| Compound | Symmetry | System | measured | Functional | Remark | Calculated band gap Eg [eV] |
|---|---|---|---|---|---|---|
| aluminum tantalate (AlTaO₄) | #115 | on the lattice of ScTaO4 | - | r²SCAN | - | 3.1 |
| ordered Hf₀.₅Zr₀.₅Ge₀.₅Si₀.₅O₄ | #82 | +2.25% uniaxial strain along [100] | - | HSE06@PBE | - | 5.9 |
| ordered LiTa₀.₅Nb₀.₅O₃ | #146 | -1.2% biaxial strain in the (0001) plane | - | PW91 | - | 3.6 |
| wurtzite tin carbide | - | +0.75% biaxial strain in the (0001) plane | - | PBE0@PBE | - | 2.1 |
| Cd₃SeTe₂ | #21 | - | - | GGA-PBE | - | 0.0 |
| C49 titanium disilicide | #63 | -3% uniaxial strain along [010], other dimensions held | unstrained TiSi2 (C49, Cmcm): band gap = 0 eV (metallic, no gap) | GGA-PBE | - | 0.0 |
| cubic BiRb₃ | - | -1.6% uniaxial strain along [110] | - | RPBE | - | 0.0 |
| Al₄AuMn | #97 | +1.5% uniaxial strain along [001], other dimensions held | - | GGA-PBE | - | 0.0 |
| MgPbSSe | #156 | on the lattice of PbCdSSe | - | GGA-PBEsol | - | 1.1 |
| Nb₃HfO₈ | #71 | - | - | r²SCAN | - | 0.0 |
| FeSrCO₂ | #123 | -2.4% biaxial strain in the (100) plane | - | GGA-PBEsol | - | 0.0 |
| SnTiBa₂O₆ | #123 | - | - | mBJ | - | 3.3 |
| germanium-IV | - | +3% biaxial strain in the (110) plane | - | MS2 | - | 0.0 |
| VTiNb₂O₈ | #35 | - | - | HSEsol | - | 0.0 |
| SnCdSe₂ | #166 | on the lattice of PbSnSe2 | - | LDA (VWN) | doubtful: the gap is so narrow that the bands may be crossed or inverted | 0.1 |
| yttrium orthoaluminate (YAlO₃) | #74 | - | - | GGA-PBE | - | 4.4 |
| Cu₃CTe | #47 | - | - | optB88-vdW | - | 0.0 |
| NiHg | Pm-3m | - | - | PW91 | - | 0.0 |
| VSTe | P3m1 | - | - | LDA | - | 0.0 |
| BeSO4 | F-43m | - | - | HSE03 | - | 7.6 |
| ordered Hf₀.₅Ti₀.₅O₂ | #125 | -2.4% biaxial strain in the (001) plane | Hf0.5Ti0.5O2 (orthorhombic, Pbcn): optical gap = 3.42 eV (film, annealed, indirect allowed transition, XPS Hf:Ti 0.38:0.62, optical absorption) | HSE | - | 4.6 |
| Mo₄Ru | #139 | - | - | LDA | - | 0.0 |
| PtSnS₄ | - | 2D slab | - | HSE06@PBE | - | 2.1 |
| AgYSTe | #25 | - | - | AM05 | - | 0.2 |
| Sn2Se3S | R-3m | - | - | LAK | - | 0.9 |
| Ni₃Pt₄Pd | #99 | - | - | GGA-PBE | - | 0.0 |
| In2YAlN4 | Fmm2 | - | - | HSEsol | - | 2.2 |
| Pt₃Hf₂Se₁₀ | #164 | - | - | PBE+D3(BJ) | - | 0.0 |
| ordered InP₀.₂₅As₀.₂₅Sb₀.₅ | #156 | - | - | HSE | - | 0.0 |
| 3R-MoS2 | R3m | -0.5% biaxial strain in the (0001) plane | - | GGA-PBE | - | 0.8 |
| ordered W₀.₇₅Mo₀.₂₅Se₂ | #187 | +0.5% biaxial strain in the (0001) plane | - | rVV10 | - | 0.7 |
| ordered Cs₀.₅Rb₀.₅GeCl₃ | #6 | - | - | GGA-PBEsol | - | 3.6 |